## K$_{2}$CaF$_{4}$ in Pbam, ion: Ca, by: vacancy, directions: 1
r2SCAN+rVV10 (on a learned potential's structures, which DFT didn't relax again where its forces were small, with any size correction from that potential's own relaxations) results
calcium vacancy migration energy: 1.45 eV

## CaBeF$_{4}$ in I4$_{1}$/amd, ion: Ca, by: vacancy, directions: 1
r2SCAN+rVV10 (on a learned potential's structures, which DFT didn't relax again where its forces were small, with any size correction from that potential's own relaxations) results
calcium vacancy migration energy: 1.24 eV